{"compound": "methylated amorphous SiO2 (a model of SiOCH), with 2.8 Si-CH3 and 1.4 OH per nm²", "system": "H2O adsorbed on a full inhibitor layer of bis(dimethylamino)dimethylsilane (bound by SiMe2(NMe2)2 + H* → SiC4H12N* + C2H7N; 0.7 per nm²), 1.45 nm² cell, gas at 10 Pa", "method": "transition-state theory on r2SCAN+rVV10", "remark": "this method missed its lab check on layers' densities and losses; one patch of a glass that a learned potential made; the slab may have a lower form", "log10(θ) at adsorption-desorption equilibrium for the intact molecule, 250 °C, reactions ignored": -7.6}
{"compound": "AlH(CH3)2 + CH3 → AlH(CH2)(CH3) + CH4 (abstraction, gas phase)", "method": "ωB97M-V//ωB97X-D3(BJ)", "remark": "this method missed its lab check on activation energies", "activation enthalpy at 298 K relative to the separated reactants on the doublet surface [kJ/mol]": 46.1}
{"compound": "low-density amorphous InGaZnO4 (5.24 g/cm³)", "system": "O atom (bonded to 1 In and 3 Zn at 1.97 to 2.18 Å), pristine, quenched model 8", "method": "r2SCAN", "remark": "such values missed their lab check; a learned potential made the glass", "oxygen-17 quadrupolar coupling C_Q [MHz]": 1.35, "asymmetry parameter of the nuclear quadrupole interaction": 0.22}
{"compound": "SiMe3(NMe2) adsorbed on Ru(0001), with a full layer of H in fcc hollows", "system": "intact molecule, surface coverage 0.99 nm^-2", "method": "r2SCAN+rVV10", "adsorbate net charge from Bader analysis [e]": 0.04, "Φ(with adsorbate) − Φ(without adsorbate) [eV]": -0.53}
{"compound": "bare W(110)", "system": "reaction Ru(tmm)(CO)3 → C7H5O3Ru* + H* (by C-H scission; Ru(tmm)(CO)3 = tricarbonyl(trimethylenemethane)ruthenium) at a full inhibitor layer of butanethiol (bound by BuSH → C4H9* + S* + ½ H2; 2.7 per nm²), 1.48 nm² cell", "method": "r2SCAN+rVV10", "remark": "not checked against measurements; the inhibitors move aside, over an unknown barrier", "reaction energy from the separated reactants to the adsorbed products [eV]": -0.31}
{"compound": "reaction MoO(Cp)* → Mo(Cp)* + O* on Mo(321)", "method": "harmonic transition-state theory on rev-vdW-DF2", "remark": "this method missed its lab check on barriers", "log10 of the forward rate coefficient in s⁻¹ at 200 °C": 8.6, "log10 of the forward rate coefficient in s⁻¹ at 300 °C": 9.3, "log10 of the forward rate coefficient in s⁻¹ at 400 °C": 9.9, "log10 of the backward rate constant in site⁻¹ s⁻¹ at 300 °C and unit coverages": 9.1}
{"compound": "Pca2_1 HfO2 (011) slab in vacuum (4 cation layers)", "system": "polar axis along c, 3 H2O adsorbed on each surface and 1 H⁺ transferred from the positive to the negative surface per 37 Å² cell", "method": "PBEsol on r2SCAN+rVV10 geometries", "remark": "not checked against measurements", "surface energy σ (mean of both faces, relative to the crystal and free H2O at 0 K) [J m-2]": -0.26, "E_rel w.r.t. monoclinic P21/c bulk and H2O(g) at 0 K [meV per cation]": -88.3, "bulk energy of the parent phase with respect to monoclinic P21/c bulk [meV per cation]": 60.0, "reaction energy ΔE_rxn for H2O uptake (per cell, bare-film reference, negative if downhill) [eV]": -9.285}
{"compound": "gaseous LaCl3(CO)", "method": "PBE0-D3(BJ)", "interatomic distance between the central lanthanum atom and the chlorine atom of the ligand [Å]": 2.585, "interatomic distance between the central lanthanum atom and the carbon atom of the ligand [Å]": 2.813, "IAO charge on the central La [e]": 1.07, "QTAIM charge on the central La [e]": 2.08}
{"compound": "LiNbO3-type lithium tantalate", "system": "substitutional sulfur impurity at the oxygen site", "method": "HSE06", "remark": "the host's gap is unsure", "transition level ε(4+/2+) measured from the VBM [eV]": 2.34, "transition level ε(4+/2+) measured down from the CBM [eV]": 3.15, "transition level ε(2+/0) measured from the VBM [eV]": 2.70, "transition level ε(2+/0) measured down from the CBM [eV]": 2.78}
{"compound": "β-Si3N4", "space_group": "P63/m", "system": "interstitial B", "method": "HSE06", "remark": "a lower state may be missing; the host's gap may be too narrow; this method missed its lab check", "transition level ε(3+/2+) measured from the VBM [eV]": 1.09, "transition level ε(3+/2+) measured down from the CBM [eV]": 4.68}
{"compound": "N_O in amorphous Ga-Zn oxide (Ga:Zn = 1:5)", "system": "at the oxygen site bound to gallium at 1.80 and 1.82 Å and to zinc at 1.96 Å before defect formation", "method": "HSE06", "remark": "a learned potential made the glass; not checked against measurements, and a related check on crystals missed; a single hole may be bound too weakly; one site in one model; includes a lasting rearrangement of the glass", "defect correlation energy U_eff [eV]": 0.99}
{"compound": "interstitial H in amorphous In-Ga-Zn oxide (In:Ga:Zn = 1:2:1)", "system": "171-atom sample no. 5", "method": "HSE06 + transition-state theory with r2SCAN prefactors", "remark": "a learned potential made the glass; the activation energy is too high, to judge by measurements; the highest saddle's energy is only estimated", "log10 D (cm²/s) at 100 °C, q = +1": -16.6, "log10 D (cm²/s) at 200 °C, q = +1": -13.4, "log10 D (cm²/s) at 300 °C, q = +1": -11.4, "log10 D (cm²/s) at 400 °C, q = +1": -10.0}
{"compound": "amorphous Al2O3 surface bearing 7.2 OH groups per nm²", "system": "reaction O-H* + PH2(tBu) → O-PH2* + isobutane (PH2(tBu) = (tert-butyl)phosphine), at a gas pressure of 10 Pa, in a 1.11 nm² simulation cell", "method": "transition-state theory on rev-vdW-DF2//r2SCAN+rVV10", "remark": "this method missed its lab check on sticking probabilities; one patch of a glass that a learned potential made; other bonds change too; the slab has a lower form; with estimated vibrations", "log10 of the first-order rate constant for reaction of the adsorbed species, in s⁻¹, at 250 °C": -13.7}
{"compound": "ScCp2Cl adsorbed on Sc/Si-terminated ScSi(010) (axes c < a < b)", "method": "RPBE//rev-vdW-DF2", "remark": "the same calculation in rev-vdW-DF2 missed its lab check", "Ead (negative = bound) [eV]": -0.65, "E_form using solid Sc and CH4, HCl and H2 gases as references [eV]": 8.50}
{"compound": "gaseous SiMeBr2", "system": "name: dibromo(methyl)silicon", "method": "PBE0-D3(BJ)//ωB97X-D3(BJ)", "remark": "not checked against measurements", "VIE [eV]": 8.27, "adiabatic ionization energy [eV]": 7.20, "electron affinity at the fixed neutral geometry [eV]": 1.39, "adiabatic electron affinity Eea [eV]": 2.26, "anion vertical electron detachment energy (VEDE) [eV]": 2.98}
{"compound": "clean (10-10)-oriented AlN surface", "system": "Si atom (in F3Si; bonded to 3 F, and to N of the surface) of reacted SiF4 (split into F3Si (on Al and N) and F (on Al)), adsorbate coverage of 1.08 per nm²", "method": "PBEsol ΔSCF on r2SCAN+rVV10 geometries", "remark": "not checked against measurements; other products may be lower", "Si 2p3/2 binding energy shift relative to Si bonded to 4 F in gas-phase SiF4 [eV]": -2.79}
{"compound": "Eu-doped m-HfO2 (P21/c), 12.5 cat% Eu, with 3.12% compensating O vacancies", "system": "fully relaxed Hf28Eu4O62 supercell, one special quasi-random structure", "method": "r2SCAN+rVV10", "remark": "not checked against measurements", "pseudocubic lattice parameter, shortest axis [Å]": 5.151, "intermediate-length cell edge in the pseudocubic setting [Å]": 5.213, "maximum pseudocubic lattice parameter [Å]": 5.305}
{"compound": "rhodium silicide", "space_group": "P213", "system": "silicon self-interstitial", "method": "r2SCAN", "remark": "not checked against measurements; its lowest form is Si on Rh's site plus Rh interstitial", "ΔVm [Å3]": -2.2, "effective attempt frequency ν* from the Vineyard formula [THz]": 340, "magnitude of the imaginary frequency at the saddle point [THz]": 1.8}
{"compound": "HZO", "space_group": "P21", "system": "substitutional magnesium impurity at the zirconium site, ordered alloy, elemental reference states for all atomic chemical potentials", "method": "r2SCAN with HSE06 band edges", "remark": "not checked against measurements", "ΔHf (EF = E_VBM + Eg/2) [eV]": 4.07, "energetically most favorable charge state, Fermi level halfway between VBM and CBM [e]": -2}
{"compound": "single Zn atom on a pristine 2D GaSe sheet, one monolayer thick and freestanding", "method": "r2SCAN+rVV10", "remark": "not checked against measurements", "penetration barrier through the sheet from the landing site [eV]": 2.06}
{"compound": "the gas-phase dissociative electron attachment e⁻ + Sn(tBu) → Sn⁻ + tBu", "method": "ωB97M-V//ωB97X-D3(BJ)", "remark": "not checked against measurements", "thermodynamic threshold (T = 0 K) [eV]": 0.64}
{"compound": "CHCCHC adsorbed on the Cu (111) facet", "method": "r2SCAN+rVV10//rev-vdW-DF2", "remark": "the same calculation in rev-vdW-DF2 missed its lab check", "formation energy relative to CH4(g) and H2(g) [eV]": 7.73}
{"compound": "amorphous oxide with a metal composition of In:Ga:Zn = 4:2:3", "system": "O atom (neighbours Zn at 1.99 Å (which has 4 O), Zn at 2.00 Å (4 O), In at 2.10 Å (4 O), In at 2.21 Å (4 O); 2.78 Å from the defect) at an O vacancy (charge +1; the missing O was bonded to 2 In and 1 Zn; nearest metals In at 2.0 Å, Zn at 2.1 Å, In at 2.2 Å, Ga at 3.5 Å and In at 3.5 Å)", "method": "r2SCAN", "remark": "a learned potential made the glass; it may ionize in a larger cell; this form is never the stable one in HSE06", "s-like net spin within the atom's PAW radius [electrons]": 0.015, "α minus β p-electron population in the atom's PAW sphere [electrons]": 0.082}
{"compound": "hydroxylated monoclinic ZrO2(-111), with 4.5 bridging OH per nm²", "system": "C atom (bonded to 3 H and N; one of 4 alike) of intact adsorbed SiMe2(NMe2)2, coverage 0.75 per nm²", "method": "PBEsol ΔSCF on r2SCAN+rVV10 geometries", "remark": "its lab check passed, but had no case like this; a bond of the surface opens", "EB(C 1s) (adsorbate-free surface E_vac = 0, calibrated to one experimental line) [eV]": 290.38}
{"compound": "gas-phase DEA reaction TaHCl + e⁻ → TaCl + H⁻", "method": "CCSD(T)//ωB97X-D3(BJ)", "remark": "not checked against measurements; includes a large, rough spin-orbit shift; a ground state's spin is unsure", "thermodynamic threshold (T = 0 K) [eV]": 2.06}
{"compound": "nitrided SiO2 on Si(110)", "system": "Si dangling bond (backed by three Si, a centre of the Pb family) (charge -1; 0.6 Å into the Si from the interface; nearest its centre are Si at 0.0 Å, Si at 2.3 Å and Si at 2.4 Å) in a stack", "method": "PBEsol on HSE06 geometries", "remark": "atoms' shifts narrowly missed their lab check; one small model of the interface", "defect-induced initial-state Si 2p core-level shift for one atom 4.1 Å from the defect center [eV]": -0.41}
{"compound": "tungsten disilicide", "space_group": "I4/mmm", "method": "RPBE + defect scattering theory", "remark": "not checked against measurements; this defect holds the excess only above a site fraction of about 8e-03 at 400 °C; only the initial slope, as a whole at.% may add far less; may not be converged with the cell's size; spin-orbit coupling would change it", "Δρ0 per at.% excess W, W_Si antisite-compensated, dilute limit [μΩ cm]": 57.4}
{"compound": "Y-substituted wurtzite Al0.83Sc0.17N (16.7% cation-site substitution)", "system": "fully relaxed Al32Sc8Y8N48 supercell, one special quasi-random structure", "method": "LDA", "remark": "the same calculation in r2SCAN+rVV10 missed its lab check", "optical dielectric constant normal to the c-axis": 5.51, "high-frequency relative permittivity ε∞ along c": 5.68}
{"compound": "TiAl", "space_group": "P4/mmm", "system": "N trapped at a vacancy of Al, N next to 1 Al and 4 Ti, including the vacancy's formation, N taken from NH3 with release of H2, removed Al referred to the pure element", "method": "r2SCAN", "remark": "not checked against measurements; run without spin, though r2SCAN would give the crystal moments", "E_sol (no ZPE) [eV]": 0.96, "zero-point-corrected energy of solution ΔE_sol [eV]": 0.54}
{"compound": "gaseous GeCl3(OAc)⁺", "system": "doublet, cation of: (acetato)trichlorogermane", "method": "ωB97X-D3(BJ)", "Hirshfeld charge of the germanium atom [e]": 0.54, "min. signed Hirshfeld charge on one Cl atom [e]": 0.01, "maximum Hirshfeld partial charge among the Cl atoms [e]": 0.06, "Hirshfeld charge on the acetato ligand [e]": 0.39, "Hirshfeld spin population on the Ge atom": 0.01, "lowest Hirshfeld spin population on a single Cl atom": 0.00}
{"compound": "the aqueous cleavage of the Ge-Si bond of GeF3-SiH3 (a cluster model of SiGe) by HF2⁻", "system": "3 further explicit waters, etchant at 1 mol/L, associative path", "method": "ωB97M-V/C-PCM//B3LYP-D4", "remark": "this method missed its lab check", "reactant-complex free energy at 25 °C, referenced to the free reactants [kJ/mol]": 30.1, "ΔG for forming the first intermediate, an adduct, from the separate reactants at 25 °C [kJ/mol]": -6.4, "relative Gibbs energy of TS2 (Ge-F formation and H transfer, 25 °C, separated reactants = 0) [kJ/mol]": 1.8, "Gibbs free energy change from the separated reactants to the second intermediate, an adduct, at 25 °C [kJ/mol]": 4.0, "ΔG(TS3, Ge–Si cleavage + H transfer) vs. separated reactants at 25 °C [kJ/mol]": 130.1, "Gibbs free energy of the product complex relative to the separated reactants at 25 °C [kJ/mol]": -52.8}
{"compound": "Cu + Bi system (two neutral atoms in free space)", "system": "pair potential normalized to the Coulomb repulsion of the bare nuclei, lowest electronic state obtained", "method": "scalar-relativistic r2SCAN", "remark": "not checked against measurements", "screening function Φ(R = 0.35 Å)": 0.0851, "screening function Φ(R = 0.4 Å)": 0.0669, "screening function Φ(R = 0.45 Å)": 0.0533, "screening function Φ(R = 0.5 Å)": 0.0425, "screening function Φ(R = 0.6 Å)": 0.0269, "screening function Φ(R = 0.7 Å)": 0.0176}